First-principles data

Task: estimate the AM05 result for SrZrN2 in #129.
Answer: cell volume per atom 16.7 Å3/atom

Task: estimate the PET-OMat-S (machine-learned potential) result for SrCdBiF in #129.
Answer: cell volume per atom 25.6 Å3/atom

Task: estimate the r2SCAN meta-GGA result for CaZnSi2N4 in I-4.
Answer: cell volume per atom 11.2 Å3/atom

Task: estimate the PET-OMAD-S (machine-learned potential) result for InGa3As2Sb2 in #6.
Answer: cell volume per atom 26.9 Å3/atom

Task: estimate the SOGGA11 result for ZrSiC2 in P3m1 (at 7.5 GPa).
Answer: cell volume per atom 12.7 Å3/atom

Q: What does SCAN+rVV10 give for Pb2TeBr2 in #166?
A: The cell volume per atom is 34.6 Å3/atom.

Q: What does vdW-DF3-opt2 give for B4PAsSb2 in Amm2?
A: The cell volume per atom is 15.3 Å3/atom.

Task: estimate the PET-OMat-S (machine-learned potential) result for ScZnAlO4 in #160 (-3.6% strain applied along the [0001] axis).
Answer: cell volume per atom 11.0 Å3/atom